DFT-LDA predicts that the trigonal HgCdBeS₃(11-20) surface (space group P3m1) (d_slab = 5.8 Å) has a valence band maximum below the vacuum level of 6.14 eV.
HSE06 hybrid DFT predicts that neutral Pd on the Y site in cubic Pd₂ScY (space group Fm-3m) (32-atom host supercell) has a mean density of states in a window of roughly ±0.4 eV centred on EF of 0.503 states/eV per atom.
r2SCAN meta-GGA predicts that Ag substituting for Rh in tetragonal AlZn₂Rh₄Hf (space group P4/mmm) (on 1 of 16 sublattice sites) has a mean density of states in a window of roughly ±0.4 eV centred on EF of 0.199 states/eV per atom.
r2SCAN meta-GGA predicts that the orthorhombic NiLu(010) surface (space group Pnma) (d_slab = 4.0 Å) has a ⟨dNN⟩ of 2.453 Å, a film thickness (nucleus to nucleus) of 2.008 Å and a closest atom–atom distance of 2.296 Å.
r2SCAN+rVV10 predicts that Pb substituting for Ni in tetrataenite (FeNi) (on 1 of 16 sublattice sites) has a mean density of states in a window of roughly ±0.4 eV centred on EF of 0.605 states/eV per atom, an electron spin polarization in an energy window around EF of -51.35 % and a maximum local spin moment of 2.953 μ_B.
HSE06 hybrid DFT predicts that the (110) surface of AuCuIn (space group I4mm) (9.6 Å film) has a calculated band-gap energy of 0.00 eV.
r2SCAN meta-GGA predicts that triclinic ZrHf₅B₃N₂ (space group P1) has an atomic volume of 14.2 Å^3/atom.
r2SCAN+SOC gives Nb substituting for Zr in trigonal Sn₂ZrSc₃N₂ (space group P3m1) (on 1 of 4 sublattice sites) a mean density of states in a window of roughly ±0.4 eV centred on EF of 0.368 states/eV per atom.
r2SCAN meta-GGA predicts that the rhombohedral Zn₄S₃Te(11-20) surface (space group R3m) (d_slab = 5.9 Å) has a valence band maximum below the vacuum level of 5.88 eV.
r2SCAN meta-GGA gives the neutral W vacancy in rhombohedral Ru₃WGe₄ (space group R3) (32-atom host supercell, chemical potentials taken from the elemental phases) an E_f of -0.49 eV.
DFT (PBEsol) predicts that a neutral Y vacancy (next to 2 As, 1 P and 3 Te) in Y6As2PTe3 (space group P-1) (36-atom cell) has a mean density of states in a window of roughly ±0.4 eV centred on EF of 0.307 states/eV per atom.
r2SCAN meta-GGA predicts that NiAgSe3 (space group C2/m) has a mean density of states in a window of roughly ±0.2 eV centred on EF of 0.372 states/eV per atom.